Calculated properties

r²SCAN run on BiRbGeO4 (space group P2_1/m) finished: average QTAIM atomic volume of Rb = 27.4 Å^3, average QTAIM atomic volume of Bi = 21.5 Å^3, average QTAIM atomic volume of Ge = 8.1 Å^3, average QTAIM atomic volume of O = 17.7 Å^3
r²SCAN run on Ti20Si12C (space group P2/m) finished: average QTAIM atomic volume of Ti = 11.0 Å^3, average QTAIM atomic volume of Si = 21.5 Å^3, average QTAIM atomic volume of C = 13.4 Å^3
r²SCAN run on Rh4Ge3As (space group Pm) finished: average QTAIM atomic volume of Rh = 16.3 Å^3, average QTAIM atomic volume of Ge = 13.8 Å^3, average QTAIM atomic volume of As = 15.3 Å^3
r²SCAN run on TiTa2Be9 (space group R-3m) finished: average QTAIM atomic volume of Ti = 11.1 Å^3, average QTAIM atomic volume of Ta = 17.4 Å^3, average QTAIM atomic volume of Be = 8.8 Å^3
r²SCAN run on Ir3MnBa2O12 (space group R-3m) finished: average QTAIM atomic volume of Ba = 26.7 Å^3, average QTAIM atomic volume of Mn = 6.4 Å^3, average QTAIM atomic volume of Ir = 11.1 Å^3, average QTAIM atomic volume of O = 12.5 Å^3
r²SCAN+rVV10 run on Rb2Sb4S7 (space group P-1) finished: average QTAIM atomic volume of Rb = 28.2 Å^3, average QTAIM atomic volume of Sb = 24.7 Å^3, average QTAIM atomic volume of S = 31.8 Å^3
r²SCAN run on palladium(II) oxychloride (space group I4_1/amd) finished: average QTAIM atomic volume of Pd = 18.1 Å^3, average QTAIM atomic volume of O = 9.4 Å^3, average QTAIM atomic volume of Cl = 27.3 Å^3
r²SCAN run on LiMgN2H18B3 (space group P6_3/m) finished: average QTAIM atomic volume of Li = 3.9 Å^3, average QTAIM atomic volume of Mg = 5.2 Å^3, average QTAIM atomic volume of B = 3.6 Å^3, average QTAIM atomic volume of N = 17.6 Å^3, average QTAIM atomic volume of H = 8.3 Å^3
r²SCAN run on PdRu6Nb5 (space group Immm) finished: average QTAIM atomic volume of Nb = 12.8 Å^3, average QTAIM atomic volume of Ru = 17.7 Å^3, average QTAIM atomic volume of Pd = 16.5 Å^3
r²SCAN+rVV10 run on C34H20 (space group C2) finished: average QTAIM atomic volume of C = 12.3 Å^3, average QTAIM atomic volume of H = 6.5 Å^3
r²SCAN run on AmCuOTe (space group P4/nmm) finished: average QTAIM atomic volume of Cu = 14.3 Å^3, average QTAIM atomic volume of Am = 19.7 Å^3, average QTAIM atomic volume of O = 12.6 Å^3, average QTAIM atomic volume of Te = 32.2 Å^3
r²SCAN run on PdIrY2 (space group Fm-3m) finished: average QTAIM atomic volume of Y = 14.5 Å^3, average QTAIM atomic volume of Ir = 29.3 Å^3, average QTAIM atomic volume of Pd = 23.8 Å^3
r²SCAN run on MgAg6Ge (space group P4/mmm) finished: average QTAIM atomic volume of Mg = 6.2 Å^3, average QTAIM atomic volume of Ag = 19.2 Å^3, average QTAIM atomic volume of Ge = 18.1 Å^3
r²SCAN run on Au2Rh2La3Ge4 (space group Immm) finished: average QTAIM atomic volume of La = 21.8 Å^3, average QTAIM atomic volume of Rh = 19.3 Å^3, average QTAIM atomic volume of Au = 26.7 Å^3, average QTAIM atomic volume of Ge = 19.6 Å^3
r²SCAN run on Y2RuIrAl (space group Imm2) finished: average QTAIM atomic volume of Y = 15.4 Å^3, average QTAIM atomic volume of Ru = 28.3 Å^3, average QTAIM atomic volume of Ir = 30.8 Å^3, average QTAIM atomic volume of Al = 10.3 Å^3
r²SCAN+U run on YPuO4 (space group P4/mmm) finished: average QTAIM atomic volume of Y = 11.7 Å^3, average QTAIM atomic volume of Pu = 14.1 Å^3, average QTAIM atomic volume of O = 12.3 Å^3
r²SCAN run on ScZrCo (space group Cm) finished: average QTAIM atomic volume of Sc = 13.2 Å^3, average QTAIM atomic volume of Zr = 21.1 Å^3, average QTAIM atomic volume of Co = 22.6 Å^3
r²SCAN run on Ba2ScO4 (space group I4/mmm) finished: average QTAIM atomic volume of Ba = 24.0 Å^3, average QTAIM atomic volume of Sc = 8.1 Å^3, average QTAIM atomic volume of O = 15.1 Å^3
r²SCAN run on La2RhIrSn4 (space group Amm2) finished: average QTAIM atomic volume of La = 24.1 Å^3, average QTAIM atomic volume of Rh = 22.9 Å^3, average QTAIM atomic volume of Ir = 26.1 Å^3, average QTAIM atomic volume of Sn = 25.7 Å^3
r²SCAN run on GaPd6La2Si (space group Pmmn) finished: average QTAIM atomic volume of La = 22.0 Å^3, average QTAIM atomic volume of Pd = 20.9 Å^3, average QTAIM atomic volume of Ga = 15.6 Å^3, average QTAIM atomic volume of Si = 13.5 Å^3
r²SCAN run on BaAg2ZnAl (space group Imm2) finished: average QTAIM atomic volume of Ba = 27.0 Å^3, average QTAIM atomic volume of Ag = 25.1 Å^3, average QTAIM atomic volume of Zn = 21.6 Å^3, average QTAIM atomic volume of Al = 18.7 Å^3
r²SCAN run on NiLa5Ge2 (space group Pbam) finished: average QTAIM atomic volume of La = 26.4 Å^3, average QTAIM atomic volume of Ni = 28.2 Å^3, average QTAIM atomic volume of Ge = 35.5 Å^3
r²SCAN run on InAu3Ca2 (space group Fmmm) finished: average QTAIM atomic volume of Ca = 13.9 Å^3, average QTAIM atomic volume of Au = 28.9 Å^3, average QTAIM atomic volume of In = 24.7 Å^3
r²SCAN+rVV10 run on PdCsHCl6 (space group P-1) finished: average QTAIM atomic volume of Cs = 36.4 Å^3, average QTAIM atomic volume of Pd = 12.6 Å^3, average QTAIM atomic volume of H = 2.4 Å^3, average QTAIM atomic volume of Cl = 28.4 Å^3